{"formula": "Cl-terminated Si0.5Ge0.5(100)-(2×1) (one Cl per dimer atom)", "case": "one impact of a neutral 25 eV Ar atom, incident along the normal, on a line that passes 0.53 Å from Cl 2.0 Å above the top and 1.22 Å from Ge at the top, slab at 0 K, depths below the host's highest atom, negative above it", "xc": "r2SCAN molecular dynamics", "remark": "one trajectory, not a mean", "E_kin of the slab at 1.2 fs [eV]": 0.00, "E_kin of the slab at 7.1 fs [eV]": 0.00, "E_kin of the slab at 13 fs [eV]": 0.01, "E_kin of the slab at 19.3 fs [eV]": 0.50, "E_kin of the slab at 25.7 fs [eV]": 5.46, "E_kin of the slab at 29.6 fs [eV]": 9.13}